Calculated properties

TASK gives monoclinic Al$_3$GaBP$_5$ [Cm, no. 8] a computed bandgap of 1.72 eV.
HSE06 gives a slab cut parallel to the (101) plane of Ca$_2$LaAu$_2$ (around 8 Å in thickness, indices relative to the ordered structure's axes, outermost Ca exchanged for Sr) a computed bandgap of 0.00 eV.
PBEsol+D3(BJ) gives the (100) surface of U2W [I4/mmm] (6.8 Å film) a computed bandgap of 0.00 eV.
HSE06 gives the (0 1 0) surface of monoclinic ordered Hg$_{0.25}$Zn$_{0.75}$Te [Cm, no. 8] (d$_{slab}$ = 10.9 Å) a computed bandgap of 2.02 eV.
HSE06 gives a slab cut parallel to the (110) plane of MgIr$_4$ (~13 Å slab cut parallel to the {210} planes of the cubic parent structure) a computed bandgap of 0.00 eV.
r2SCAN gives the (0 1 0) surface of monoclinic Ge$_3$Se$_2$Te [P2$_1$/m, no. 11] (d$_{slab}$ = 6.1 Å) a computed bandgap of 0.46 eV.
r2SCAN gives the (001) surface of Nb4Au [C2/m] (21.7 Å film) a computed bandgap of 0.00 eV.
HSE06+D3(BJ) predicts that monoclinic ZrSeTe [P2$_1$/m, no. 11] (remark: doubtful) has a computed bandgap of 0.21 eV.
HSE06 predicts that the (1 0 0) surface of tetragonal Cs$_2$CuAuBr$_6$ [I4/mmm, no. 139] (d$_{slab}$ = 3.8 Å) has a computed bandgap of 1.48 eV.
WC predicts that orthorhombic GaAl$_4$PSb$_4$ [Imm2, no. 44] has a computed bandgap of 0.46 eV.
PBEsol gives the (0 0 1) surface of tetragonal Ag$_4$Si [P$\bar{4}$2$_1$c, no. 114] (d$_{slab}$ = 8.6 Å) a computed bandgap of 0.00 eV.
r2SCAN gives a (010) film of Ca3Pd (about 10 Å thick, with La for the outermost Ca) a computed bandgap of 0.00 eV.
HSEsol predicts that tetragonal Ca$_5$Mg$_4$Y [P4/mmm, no. 123] has a computed bandgap of 0.00 eV.
HSEsol predicts that the (001) surface of TaNiGe [Pnma] (14.2 Å film) has a computed bandgap of 0.00 eV.
LDA gives the (1 0 1) surface of tetragonal Ti$_3$Zn$_2$Ga [P4/mmm, no. 123] (d$_{slab}$ = 8.1 Å) a computed bandgap of 0.00 eV.
HISS predicts that a slab cut parallel to the (110) plane of Ti$_2$VSn (~12 Å thick, indexed on the ordered crystal's axes) has a computed bandgap of 0.00 eV.